{"formula": "OH-terminated α-cristobalite SiO2(101) bearing 4.9 single Si–OH groups per square nanometer", "case": "C atom (in a molecule with no bond to the surface; bonded to 2 H, N and C) of intact adsorbed (3-aminopropyl)triethoxysilane, coverage = 0.61/nm2", "xc": "r²SCAN ΔSCF on r²SCAN+rVV10 geometries", "remark": "not checked against measurements", "core-level C 1s binding-energy shift (relative to C bonded to 2 H, N and C in gaseous APTES) [eV]": 0.55, "initial-state part of the C 1s shift (relative to C bonded to 2 H, N and C in gaseous APTES) [eV]": 1.10, "final-state (screening) part of the C 1s shift (relative to C bonded to 2 H, N and C in gaseous APTES) [eV]": -0.55}